Compound & System & Method & Remark & Base-10 logarithm of the uptake rate on Ru(0001) relative to Ta2O5 at 150 °C & Base-10 logarithm of the uptake rate on Ru(0001) relative to Ta2O5 at 250 °C \\
\hline
clean (0001) surface of ruthenium in comparison with amorphous Ta2O5 bearing 4.7 OH per square nanometer & initial uptake of tricarbonyl(trimethylenemethane)ruthenium after the inhibitor bis(dimethylamino)dimethylsilane (100 Pa; a full layer wherever it stays), precursor partial pressure 10 Pa & transition-state theory on optB88-vdW//r2SCAN+rVV10 (no better than guessing on published processes) & r2SCAN+rVV10 missed its lab check on sticking probabilities; first steps on ideal surfaces, not a film's selectivity; one patch of a glass that a learned potential made; the slab has a lower form; this approach missed its lab check on selectivity; uptake on Ru(0001) may be too high & 6.9 & 5.5 \\